Within derived from the RPA on a second structure type (on r2SCAN's orbitals), LaPtSb in F-43m (type: ZrBeSi) is found to have a magnitude of the RPA energy difference from the ZrBeSi-type phase of 35 meV per atom.